Calculated properties

| Compound | Symmetry | Theory | G [GPa] | Young's modulus [GPa] |
|---|---|---|---|---|
| FeMnB2 | I41md | DFT (r2SCAN) | 183 | 439 |
| GaW2Zr3C4 | P63/mmc | DFT (r2SCAN) | 150 | 370 |
| Ti6Ge2Si | P-62m | DFT (r2SCAN) | 84 | 210 |
| Y3CoNi2Al3 | P-62m | DFT (r2SCAN) | 33 | 89 |
| Ga5La5SrSiO18 | P3 | DFT (r2SCAN) | 82 | 215 |
| Ta3C2 | R-3m | DFT (r2SCAN) | 178 | 444 |
| Ti3P | I-4 | DFT (r2SCAN) | 91 | 228 |
| BiGaSc6 | P4/mmm | r2SCAN+rVV10 | 40 | 100 |
| RuW6C7 | P-6m2 | DFT-PBEsol | 267 | 657 |
| Ta6LiC6F2 | P-4m2 | DFT-PBEsol | 122 | 308 |
| CoTa3B5 | P-62m | DFT (r2SCAN) | 204 | 500 |
| Cr7VSc4B8C4 | Amm2 | DFT (r2SCAN) | 186 | 422 |
| BiCo2Sc5 | P4/mmm | r2SCAN+rVV10 | 46 | 114 |
| Hf3N2 | R-3c | r2SCAN+rVV10 | 142 | 352 |
| Os4YSi2 | P42/mnm | DFT (r2SCAN) | 109 | 287 |
| W3TaC4 | P-6m2 | DFT (r2SCAN) | 248 | 611 |